Simulation summary

GGA-PBEsol predicts that an orthorhombic Hf2TiN(0 1 0) slab in Immm, No. 71 (4.1 Å slab) has a calculated energy gap of 0.0 eV.

r2SCAN+SOC predicts that a tetragonal Zr2PtSi2(1 0 0) slab in P4/mbm, No. 127 (9.5 Å slab) has a calculated energy gap of 0.0 eV.

HSE predicts that orthorhombic HfTiSi2O8 in Immm, No. 71 has a calculated energy gap of 3.1 eV.

HISS gives a rhombohedral Ba2NiCu(11-20) slab in R3m, No. 160 (4.3 Å slab) a calculated energy gap of 0.0 eV.